N12 predicts that NaRhSSe (#160) has a volume of 19.0 Å³/atom.